Simulation summary

* BiSbV2O8 in P2: BEEF-vdW volume 17.7 Å³/atom
* orthorhombic ordered SnSe$_{0.5}$Te$_{0.5}$ in Pmmn: r2SCAN formation energy -0.32 eV/atom
* cubic zirconium ruthenium silicide ZrRu$_2$Si in Fm$\bar{3}$m, -3% [001] uniaxial strain: HSE06 theoretical smallest direct gap 0.670 eV
* tetragonal ScRhAu$_2$ intermetallic in P4/mmm: PBEsol formation energy -0.71 eV/atom
* orthorhombic strontium zinc oxide SrZn$_2$O$_3$ in Immm: HSE06 (remark: doubtful: it includes the strain energy of another functional's geometry) formation energy -1.93 eV/atom
* Hf2TiRuN4 in P2/m: MACE-MPA-0 (machine-learned potential) lowest optical phonon at the zone centre (negative if imaginary) -99.21 cm⁻¹
* SnTeS4 in P2/m: rev-vdW-DF2 theoretical band gap 0.56 eV
* monoclinic ordered Cd$_{0.5}$Hg$_{0.5}$S in C2, (010) biaxial strain, ε = +2.4%: PBEsol energy relative to the unstrained cell 6.017 meV/atom, mean in-plane stress, positive in tension 1.787 GPa